At the DFT (r2SCAN) level, Pb2YSbO6 in R3 shows a shallow-donor binding energy in the hydrogenic effective-mass approximation of 1.4 meV, a donor Bohr radius of 65.3 Å and a static dielectric constant for point-charge screening of 81.8. According to DFT (LDA), CdZn3In2Al2As4S4 in P1 has a shallow-donor binding energy in the hydrogenic effective-mass approximation of 11.0 meV, a donor Bohr radius of 56.9 Å and a static dielectric constant for point-charge screening of 11.5. According to DFT (r2SCAN), MgSc2SnO6 in R-3 has a shallow-donor binding energy in the hydrogenic effective-mass approximation of 87.31 meV, a donor Bohr radius of 7.0 Å and a static dielectric constant for point-charge screening of 11.9. According to DFT (r2SCAN), Ca3SiO5 in P4/nmm has a shallow-donor binding energy in the hydrogenic effective-mass approximation of 53.26 meV, a donor Bohr radius of 9.1 Å and a static dielectric constant for point-charge screening of 15.5. According to r2SCAN+rVV10, Li2MgSn2Se4 in R3m has a shallow-donor binding energy in the hydrogenic effective-mass approximation of 0.6 meV, a donor Bohr radius of 157.1 Å and a static dielectric constant for point-charge screening of 74.2. At the DFT (r2SCAN) level, BaSrGeO4 in P212121 shows a shallow-donor binding energy in the hydrogenic effective-mass approximation of 37.9 meV, a donor Bohr radius of 12.4 Å and a static dielectric constant for point-charge screening of 15.6. At the DFT (r2SCAN) level, SnF3 in R-3 shows a shallow-donor binding energy in the hydrogenic effective-mass approximation of 146.4 meV, a donor Bohr radius of 5.2 Å and a static dielectric constant for point-charge screening of 11.5. According to DFT (r2SCAN), Cd3Ga2Ge3O12 garnet has a shallow-donor binding energy in the hydrogenic effective-mass approximation of 32.62 meV, a donor Bohr radius of 18.9 Å and a static dielectric constant for point-charge screening of 11.6. According to r2SCAN+rVV10, MgGa2GeP4 in I-4 has a shallow-donor binding energy in the hydrogenic effective-mass approximation of 22.9 meV, a donor Bohr radius of 27.5 Å and a static dielectric constant for point-charge screening of 11.3. At the DFT (r2SCAN) level, Sr2TiGeO6 in P4/mmm shows a shallow-donor binding energy in the hydrogenic effective-mass approximation of 0.76 meV, a donor Bohr radius of 103.3 Å and a static dielectric constant for point-charge screening of 94.5. According to DFT (r2SCAN), LiY2CuSe4 in Pmn2_1 has a shallow-donor binding energy in the hydrogenic effective-mass approximation of 127.9 meV, a donor Bohr radius of 4.0 Å and a static dielectric constant for point-charge screening of 14.1. According to r2SCAN+D4, Sb2TeSe2 in Pnma has a shallow-donor binding energy in the hydrogenic effective-mass approximation of 1.6 meV, a donor Bohr radius of 84.5 Å and a static dielectric constant for point-charge screening of 56.9.